## NH on Si-terminated CoSi₂(111) with 5.4 preadsorbed SiCl per nm², supercell area of 1.12 nm²
optB88-vdW//rev-vdW-DF2 results
remark: the same calculation in rev-vdW-DF2 missed its lab check on clean surfaces
E_form using NH₃ gas and H₂ gas as references: 0.32 eV
change in adsorption energy relative to the clean surface (positive = weaker binding): 0.11 eV

## the reaction SiH3OH* → SiH2OH* + H* on Ru(10-15)
rev-vdW-DF2 results
remark: this method missed its lab check; it probably has a faster way to split; no saddle, as the path falls straight to the products; a reactant or product has no intact minimum
energy of the highest point on the proposed path relative to the gas-phase reactant: -2.90 eV

## O interstitial defect in a low-density amorphous InGaZnO₄ network (5.24 g cm⁻³), at the position where it settles into a peroxide moiety at charge 0, one O bridging In atoms at 2.15 and 2.43 Å, the other bridging In atoms at 2.15 and 2.23 Å
HISS results
remark: a learned potential made the glass; not checked against measurements, and a related check on crystals missed; one site in one model; includes a lasting rearrangement of the glass
(-2/0) charge transition level below the CBM: 1.38 eV
(-2/0) charge transition level above the VBM: 2.09 eV

## SiO₂ (amorphous, dried, strained and exposed Si, free OH: 1.4/nm²), intact adsorbed AlMe2(OiPr), areal coverage of 0.69 per square nanometer
r2SCAN on r2SCAN+rVV10 geometries results
remark: one small patch, and a learned potential made the glass; the surface is metastable, as it has a lower form; at best metastable, as a reacted form is lower
ΔVL on adsorption with respect to the adsorbate-free substrate: -0.76 eV

## non-crystalline In–Ga–Zn oxide with [In]:[Ga]:[Zn] = 4:1:1, In atom (bonded to 5 O; 3.90 Å from the defect) at an O vacancy holding one H (charge -1; as H on metal; the missing O was bonded to 2 In, 1 Ga and 1 Zn; nearest metals Zn at 1.8 Å, In at 1.8 Å, Zn at 2.5 Å, In at 2.7 Å and In at 3.5 Å)
r2SCAN meta-GGA results
remark: not checked against measurements; a learned potential made the glass; it may ionize in a larger cell; metals trap two of the electrons, and in HSE06 such forms are almost never as stable as charge +1; without the cell's charged background, about 0.2 eV higher per unit of positive charge; with the core hole its sign may differ
initial-state chemical shift of the In 1s binding energy from its mean in the defect-free film: -0.11 eV
initial-state contribution to the In 1s binding energy shift, referenced to the same atom with no defect present: -0.33 eV

## amorphous In-Ga-Zn oxide (In:Ga:Zn = 2:1:2), O atom (neighbours Ga at 1.87 Å (which has 5 O), Zn at 1.97 Å (4 O), In at 2.23 Å (5 O), In at 2.31 Å (6 O); 2.96 Å from the defect) at an O vacancy (charge 0; the missing O was bonded to 2 In and 2 Zn; nearest metals Zn at 1.6 Å, Zn at 1.7 Å, In at 1.9 Å, In at 2.6 Å and Ga at 3.4 Å)
r2SCAN with a full core hole results
remark: such values missed their lab check; a learned potential made the glass
O K-edge XAS onset shift vs. the same atom in the defect-free structure: -0.26 eV
ΔE_centroid (O K-edge XAS, relative to the same atom without the defect): 0.20 eV

## otherwise Cl-covered Si(001)-2×1 with rebonded SB steps, reaction Cl* + H* → HCl(g) (recombinative desorption) at two neighbouring rebonded atoms at a step's foot (Si-Cl and Ge-H), 4.73 nm² cell
transition-state theory on rev-vdW-DF2//r2SCAN+rVV10 results
remark: r2SCAN+rVV10 missed its lab check on barriers; the products lie above the transition state; the saddle may be that of another motion
log k (base 10, s⁻¹), 400 °C: -1.3
log k (base 10, s⁻¹), 600 °C: 2.3
log k (base 10, s⁻¹), 800 °C: 4.6
log k (base 10, s⁻¹), 1000 °C: 6.1

## a-Al₂O₃ (7.2 F/nm²), C atom (bonded to 3 H, and to Al of the surface) of intact adsorbed AlMe3, areal coverage of 0.90 per square nanometer
r2SCAN ΔSCF on r2SCAN+rVV10 geometries results
remark: its lab check passed, but had no case like this; one small patch, and a learned potential made the glass; the surface is metastable, as it has a lower form; partly dissociated, with a bond stretched by over 18%; at best metastable, as a reacted form is lower; a bond of the surface opens
C 1s BE (vs. E_vac of the adsorbate-free surface, one-point calibration to experiment): 290.55 eV